Sc2GeO5 (C2/c) by r2SCAN meta-GGA → minimum first-shell distance around Sc 2.042 Å, maximum first-shell Sc–neighbour separation r_max 2.196 Å
In4Sc2Te3S5 (Pm, monoclinic) by r2SCAN+D3(BJ) → minimum first-shell distance around Sc 2.501 Å, maximum first-shell Sc–neighbour separation r_max 2.996 Å